First-principles data

Task: estimate the r²SCAN+rVV10 result for Pt adatom at a close-packed Ag(100) step (remark: the adatom is metastable, as it's lower once it enters or rearranges the surface).
Answer: distance to the nearest Ag atom (at the step's foot) 2.65 Å, Bader charge (at the step's foot) -0.50 e and magnitude of its Hirshfeld spin moment (at the step's foot) 0.00 μB